1. bare W(110) slab, reaction [C4H7O]* + Hf(NMe2)4 → NMe2* + [C4H7O]Hf(NMe2)3* (Hf(NMe2)4 = tetrakis(dimethylamido)hafnium) at a full inhibitor layer of butanal (bound by butanal → C4H7O* + ½ H2; 4.0 per nm²), less one molecule per cell,, 1.48 nm² supercell, gas pressure 10 Pa: transition-state theory on r2SCAN+rVV10 (remark: not checked against measurements; with estimated vibrations) log₁₀ of the Arrhenius prefactor for the surface reaction starting from the adsorbed state, in s⁻¹, at 250 °C 8.5, log10[k(250 °C)/s⁻¹] for the adsorbed precursor state reacting -3.5
2. amorphous SiO2 with 4.1 OH per nm², reaction [C5H9O2]* + Hf(NMe2)4 → NMe2* + [C5H9O2]Hf(NMe2)3 (Hf(NMe2)4 = tetrakis(dimethylamido)hafnium) at a full inhibitor layer of pivalic acid (bound by tBuCOOH + OH* → C5H9O2* + H2O; 2.8 per nm²), less one molecule per cell,, 1.45 nm² cell, gas at 10 Pa: transition-state theory on r2SCAN+rVV10 (remark: not checked against measurements; an unconfirmed saddle; one patch of a glass that a learned potential made; the slab has a lower form; with estimated vibrations) log₁₀ of the Arrhenius prefactor for the surface reaction starting from the adsorbed state, in s⁻¹, at 250 °C 9.9, log10[k(250 °C)/s⁻¹] for the adsorbed precursor state reacting -1.5